Calculated properties

alpha-quartz SiO2(0001) in P3121, no. 152, film 5.4 angstroms in thickness; PBE+D3; E_vac − E_VBM: 8.33 eV [observed: SiO2 (amorphous): ionisation energy 9.4 eV]
Sr2HfSnO6 in I4/m, (100) surface, 5.7 Å film; PBE; E_vac − E_VBM: 5.43 eV
Cd2HgS2Te in P3m1, (11-20) surface, 4.3 Å film; PBE; E_vac − E_VBM: 5.56 eV
InAl2SbAs2(100) in Imm2, no. 44, film 8.4 angstroms in thickness; PBEsol; E_vac − E_VBM: 4.96 eV
Pb2SSe(100) in Pmn21, no. 31, film 8.6 angstroms in thickness; PBEsol; E_vac − E_VBM: 4.55 eV
W2Se3S in Cm, no. 8, atomically thin sheet, 1 ML; r2SCAN (remark: doubtful); E_vac − E_VBM: 5.25 eV
In2GaAl2Sb5 in Imm2, (100) surface, 4.5 Å film; LDA; E_vac − E_VBM: 5.16 eV
ZrTiO4 in Pmma, (100) surface, 5.8 Å film; PBE; E_vac − E_VBM: 6.38 eV